First-principles data

| Compound | Space group | Case | Theory | Remark | Result |
|---|---|---|---|---|---|
| indium(III) selenide | Imm2 | $\mathrm{Zn_{In}}$ center, at the chemical potential limit most favorable to the defect | r2SCAN+rVV10 with HSE06 band edges | further charges may be stable | formation energy with Fermi level at valence band top (charge 0) 0.64 eV; formation energy with Fermi level at valence band top (charge -1) 1.15 eV |
| Sr$_8$Cu$_3$In$_4$N$_5$ (strontium copper indium nitride) | Immm | neutral $\mathrm{Va_{Cu}}$ center, Wyckoff position 2a at (0, 0, 0), Cu-rich limit | r²SCAN | - | unrelaxed formation energy 1.18 eV; change of net moment 0.0 μB |
| LaY$_{0.75}$Pd$_{0.25}$O$_3$ | Pnma | random substitutional alloy | r²SCAN | - | mixing energy 23.0 meV/atom; interaction parameter 0.613 eV per shared site; net spin moment 0.02 μB/atom; density 6.32 g/cm³; volume above Vegard's law 0.3 % |
| BaV$_3$O$_8$ (barium vanadium oxide) | P2$_1$/m | (001) face, O-terminated, with O and V beneath, from the bulk band edges | HSE | - | electron affinity 5.7 eV |
| Bi$_2$NiO$_6$ (bismuth nickel oxide) | P4$_2$/mnm | - | r²SCAN | - | net magnetic moment 0.0 μB per atom |
| CaLa3O4Se3 | Amm2 | (100) surface, ending in half a plane of LaOSe over LaO | r²SCAN | - | surface energy 0.7 J/m² |
| MgZrN$_2$ (magnesium zirconium nitride) | I4$_1$/amd | $\mathrm{Va_{Mg}}$ center | r2SCAN with HSE06 band edges | - | transition level above valence band (+4/-2) 0.47 eV; transition level below conduction band (+4/-2) 1.13 eV |
| ZnTe | - | Ti migration by the interstitial mechanism, zinc-blende, charge +1, unpaired electrons: 3 | RPA+ on r2SCAN's orbitals | this method missed its lab check | migration barrier (in all three dimensions) 1.42 eV |